DFT results

Q: What does DFT (r2SCAN) give for Ru substituting for Ta (site 2 of 2) in TaWN2 [Pmm2] (1 in 6)?
A: The ΔE_sub is 2.7 eV.

Q: What does PET-MAD-S 1.6 (machine-learned potential) give for a hafnium substitutional on zirconium (HfZr) (next to 6 Ge and 4 Si) in ZrTiSi2Ge2 [No. 3] (1 out of 4)?
A: The ΔE_sub is 0.2 eV.

Q: What does PET-OMat-S (machine-learned potential) give for a bismuth substitutional on tellurium (BiTe) in B8 MgTe (1 out of 24)?
A: The ΔE_sub is 2.1 eV.

Task: estimate the AM05 result for a lanthanum substitutional on barium (LaBa) (site 1 of 2) in BaNbO3 [No. 194] (1 out of 6).
Answer: ΔE_sub 0.4 eV

Task: estimate the DFT-PBEsol result for a sulfur substitutional on oxygen (SO) (site 2 of 3) in β-Li3PO4 [No. 31] (1 out of 16).
Answer: ΔE_sub 3.9 eV

Task: estimate the DFT (r2SCAN) result for a phosphorus substitutional on silicon (PSi) (site 2 of 5) in Pb3Si5 [No. 25] (1 out of 20).
Answer: ΔE_sub -0.2 eV

Task: estimate the DFT (r2SCAN) result for a titanium substitutional on hafnium (TiHf) in Cu3Au-type HfRh3 (1 out of 8).
Answer: ΔE_sub 0.6 eV

Q: What does WC give for a tellurium substitutional on arsenic (TeAs) (site 3 of 3) in In6PAs5 [No. 3] (1 out of 10) (remark: doubtful: it includes the strain energy of another functional's geometry)?
A: The ΔE_sub is 0.4 eV.

Q: What does DFT-PBE give for Zn substituting for Ag in Ag [Fm-3m] (1 in 27)?
A: The ΔE_sub is -0.3 eV.

Task: estimate the SevenNet-0+D3(BJ) (machine-learned potential) result for N substituting for O (4-fold site) in Na4SeSO8 [F222] (1 in 16).
Answer: ΔE_sub 4.6 eV

Task: estimate the DFT-PBE result for an indium substitutional on zinc (InZn) in CdZnSe2 [No. 160] (1 out of 7).
Answer: ΔE_sub 0.8 eV

Q: What does DFT (r2SCAN) give for a germanium substitutional on indium (GeIn) in Ga2InN3 [No. 156] (1 out of 4) (remark: doubtful: it includes the strain energy of another functional's geometry)?
A: The ΔE_sub is 0.2 eV.

Task: estimate the DFT-PBE result for a cadmium substitutional on lithium (CdLi) in LiAgCl2 [No. 12] (1 out of 8).
Answer: ΔE_sub 3.1 eV

Task: estimate the MACE-MPA-0 (machine-learned potential) result for a selenium substitutional on tellurium (SeTe) in a sheet of MoTe2 (1 out of 24).
Answer: ΔE_sub -0.5 eV

Q: What does DFT-PBEsol give for a chlorine substitutional on oxygen (ClO) (next to 1 Ge and 2 Sn) in SnGeO4 [No. 13] (1 out of 16)?
A: The ΔE_sub is 4.2 eV.

Task: estimate the DFT (r2SCAN) result for a gallium substitutional on germanium (GaGe) in Ti2SiGe [No. 10] (+1.5% biaxial strain in the (001) plane (indexed on the ordered cell), 1 in 6) (remark: doubtful: it includes the strain energy of another functional's geometry).
Answer: ΔE_sub -0.1 eV

Task: estimate the DFT-PBEsol result for Mn substituting for Co in costibite CoSbS [Pmn21] (1 in 8).
Answer: ΔE_sub 0.4 eV

Q: What does DFT (r2SCAN) give for a carbon substitutional on nitrogen (CN) (site 3 of 4) in Ga3AlN4 [No. 156] (1 out of 16) (remark: doubtful: it includes the strain energy of another functional's geometry)?
A: The ΔE_sub is 4.6 eV.

Task: estimate the TPSS result for a manganese substitutional on lithium (MnLi) in Na2LiF3 [No. 164] (1 out of 4) (remark: doubtful: it includes the strain energy of another functional's geometry).
Answer: ΔE_sub 4.7 eV

Q: What does SevenNet-0+D3(BJ) (machine-learned potential) give for Sb substituting for Si in thortveitite (Sc2Si2O7) [C2/m] (1 in 6)?
A: The ΔE_sub is 6.3 eV.

Task: estimate the DFT (r2SCAN) result for a boron substitutional on silicon (BSi) in Sn2Ge5Si [No. 156] (1 out of 4) (remark: doubtful).
Answer: ΔE_sub 0.8 eV

Task: estimate the DFT-PBEsol result for a lead substitutional on aluminum (PbAl) in SrLaAlO4 [No. 107] (1 out of 5).
Answer: ΔE_sub 8.8 eV

Task: estimate the DFT-PBE result for an indium substitutional on germanium (InGe) in LT-TiPtGe (1 out of 8).
Answer: ΔE_sub 1.2 eV

Task: estimate the DFT-PBEsol result for a calcium substitutional on scandium (CaSc) in ScIn3O6 [No. 146] (1 out of 4).
Answer: ΔE_sub 4.0 eV

Task: estimate the DFT-PBEsol result for a fluorine substitutional on oxygen (FO) in t-ZrO2 (1 out of 16).
Answer: ΔE_sub 1.6 eV

Task: estimate the r²SCAN+D3(BJ) result for Cl substituting for O (next to 1 Ga) in Sc2InGaO6 [Cm] (1 in 18) (remark: doubtful: this method may have relaxed the cell to another structure than the given one).
Answer: ΔE_sub 3.7 eV

Task: estimate the DFT (LDA) result for Cl substituting for C in TiWC2 [R-3m] (1 in 26).
Answer: ΔE_sub 1.2 eV

Q: What does revPBE give for an antimony substitutional on platinum (SbPt) in PtCuAsS2 [No. 36] (1 out of 6) (remark: doubtful: it includes the strain energy of another functional's geometry)?
A: The ΔE_sub is 1.7 eV.

Q: What does MS2 give for arsenic at a substitutional site (AsSi) in Si [No. 206] (1 out of 32) (remark: doubtful: it includes the strain energy of another functional's geometry)?
A: The ΔE_sub is 0.4 eV.

Q: What does DFT-PBE give for a chlorine substitutional on bromine (ClBr) in B1 LiBr (1 out of 16) (remark: doubtful: it includes the strain energy of another functional's geometry)?
A: The ΔE_sub is -0.4 eV.

Task: estimate the PET-MAD-S 1.6 (machine-learned potential) result for an antimony substitutional on sulfur (SbS) in NbWS2Se2 [No. 187] (1 out of 8) (remark: doubtful: it includes the strain energy of another functional's geometry).
Answer: ΔE_sub 2.5 eV

Q: What does DFT (r2SCAN) give for a tellurium substitutional on arsenic (TeAs) (site 2 of 4) in In5AlP2As4 [No. 6] (1 out of 8) (remark: doubtful)?
A: The ΔE_sub is 0.8 eV.